Calculated properties

At the r²SCAN+rVV10//PBE0-D3(BJ) level, the gas-phase reaction SiF3N(CH3)2 → SiF3NCH3 + CH3 shows a reaction enthalpy at 298 K of 337.3 kJ/mol.

According to PW6B95-D3(BJ)//ωB97X-D3(BJ), the metathesis reaction NbF5 + BCl3 → NbClF4 + BCl2F in the gas phase (remark: not checked against measurements) has an enthalpy of reaction at 298 K of -35.6 kJ/mol.

At the PBE0-D3(BJ)//ωB97X-D3(BJ) level, the gas-phase reaction HfCl4 + cyclo[OSiH2OSiH2OSiH2] → Hf(OSiH2OSiH2OSiH2Cl)Cl3 (second reactant: a molecular model of a siloxane ring of three Si; surface modeled: silica) (remark: not checked against measurements; the new group bends back onto the metal, which a surface may not allow) shows an enthalpy of reaction at 298 K of -29.8 kJ/mol.

According to ωB97M-V//ωB97X-D3(BJ), the gas-phase insertion reaction of SiH2 with In(CH3)3 giving In(SiH2CH3)(CH3)2 has an enthalpy of reaction at 298 K of -260.0 kJ/mol, a Gibbs free energy of reaction at 100 °C and 1 bar of -205.5 kJ/mol, a Gibbs free energy of reaction at 200 °C and 1 bar of -190.5 kJ/mol, a Gibbs free energy of reaction at 300 °C and 1 bar of -175.6 kJ/mol and a Gibbs free energy of reaction at 400 °C and 1 bar of -160.7 kJ/mol.

At the ωB97M-V//PBE0-D3(BJ) level, the gas-phase reaction Y(NEt2)3 → YH(NEt2)2 + EtN=CHMe (remark: not checked against measurements) shows a reaction enthalpy at 298 K of 181.4 kJ/mol, a ΔrG (298 K, 1 bar) of 119 kJ/mol, a ΔrG (500 K, 1 bar) of 73 kJ/mol and a ΔrG (700 K, 1 bar) of 27 kJ/mol.

At the r²SCAN-D4//ωB97X-D3(BJ) level, the bimolecular oxidative-addition reaction between Ru(CO)3(g) and SiH4(g) producing RuH(SiH3)(CO)3(g) (remark: the same calculation in ωB97M-V missed its lab check on transition metals' reaction enthalpies) shows an enthalpy of reaction at 298 K of -161.0 kJ/mol.

At the PW6B95-D3(BJ)//ωB97X-D3(BJ) level, the bimolecular oxidative-addition reaction between IrCl(CO)2(g) and H2(g) producing IrH2Cl(CO)2(g) (remark: the same calculation in ωB97M-V missed its lab check on transition metals' reaction enthalpies) shows an enthalpy of reaction at 298 K of -59.4 kJ/mol.

At the PW6B95-D3(BJ)//ωB97X-D3(BJ) level, the reaction of Zn(C2H5)2 with SiH2Cl2 to form Zn(SiHCl2)(C2H5) and C2H6 in the gas phase (remark: not checked against measurements) shows an enthalpy of reaction at 298 K of -56.1 kJ/mol.

At the PW6B95-D3(BJ)//ωB97X-D3(BJ) level, the gas-phase reaction Hf(N(CH3)2)4 + SiH(NH2)3 → HfH(N(CH3)2)3 + Si(NH2)3(N(CH3)2) (second reactant: a molecular model of a hydride on nitride; surface modeled: silicon nitride) (remark: not checked against measurements) shows an enthalpy of reaction at 298 K of 24.4 kJ/mol.

At the r²SCAN+rVV10//PBE0-D3(BJ) level, the gas-phase reaction HfF3 → HfF2 + F (remark: not checked against measurements) shows a reaction enthalpy at 298 K of 673.7 kJ/mol.

According to ωB97M-V//PBE0-D3(BJ), the gas-phase reaction Ir(thd)(C2H4)2 + NH3 → Ir(NH2)(C2H4)2 + Hthd (thd: 2,2,6,6-tetramethyl-3,5-heptanedionato) (remark: not checked against measurements) has a reaction enthalpy at 298 K of 172.1 kJ/mol, a ΔrG (298 K, 1 bar) of 153 kJ/mol, a ΔrG (500 K, 1 bar) of 140 kJ/mol and a ΔrG (700 K, 1 bar) of 125 kJ/mol.

According to ωB97M-V//ωB97X-D3(BJ), oxygen atom transfer between MoOCl4 and CO to give MoCl4 and CO2 in the gas phase (remark: this method missed its lab check on transition metals' reaction enthalpies) has an enthalpy of reaction at 298 K of -113.5 kJ/mol, a Gibbs free energy of reaction at 100 °C and 1 bar of -116.5 kJ/mol, a Gibbs free energy of reaction at 200 °C and 1 bar of -116.5 kJ/mol, a Gibbs free energy of reaction at 300 °C and 1 bar of -116.4 kJ/mol and a Gibbs free energy of reaction at 400 °C and 1 bar of -116.1 kJ/mol.

At the r²SCAN-D4//ωB97X-D3(BJ) level, the gas-phase silylation MoO2(acac)2 + Si2H6 → MoO2(SiH3)(acac) + SiH3OC(CH3)(CHC(CH3)(O)) (acac: acetylacetonate) (remark: not checked against measurements; a species has a lower, rearranged form) shows an enthalpy of reaction at 298 K of 82.0 kJ/mol.

At the PBE0-D3(BJ) level, the gas-phase reaction CrO2(OiPr)2 → CrO2H(OiPr) + Me2CO (remark: not checked against measurements) shows a reaction enthalpy at 298 K of 138.0 kJ/mol and a ΔS_rxn at 298 K and 1 bar of 197 J/(mol K).

At the r²SCAN+rVV10//PBE0-D3(BJ) level, the gas-phase reaction Al(CH3CH(CH2)CH3)F2 → Al(CH3CH(CH2)CH3)F + F (remark: not checked against measurements) shows a reaction enthalpy at 298 K of 652.3 kJ/mol.

At the CCSD(T)//PBE0-D3(BJ) level, the gas-phase reaction InH2(OiPr) → InH2(OH) + propene (remark: not checked against measurements) shows a reaction enthalpy at 298 K of 55.2 kJ/mol.